{"compound": "ruthenium monosilicide (RuSi)", "space_group": "#221", "system": "Zn diffusion by exchange with a vacancy, replacing silicon, with a silicon-site vacancy as its partner", "method": "PBEsol on r2SCAN geometries", "remark": "not checked against measurements; activation energies built on it missed their lab check", "3D migration barrier [eV]": 1.97, "highest saddle-point energy for solute jumps, relative to the most stable solute–vacancy pair [eV]": 1.97}
{"compound": "non-crystalline TeO₂", "system": "reaction Te-O + H2O → Te-OH + H-O of one molecule with one Te-O bond, product state, one 1.88 Å Te–O bond chosen for a low-energy product, attacked Te bonded to 3 O, leaving O bonded to 2 Te at 129° to the reacting bond", "method": "r2SCAN+rVV10", "remark": "a learned potential made the glass; the molecule splits at another bond first; the attacked bond doesn't fully break", "Te–O distance (attacked atom to leaving atom) [Å]": 2.00, "Te···O separation of the attacked centre and the guest molecule's O [Å]": 1.98, "distance between the O of the molecule and the transferred H [Å]": 2.31, "r(leaving O···transferred H) [Å]": 0.98}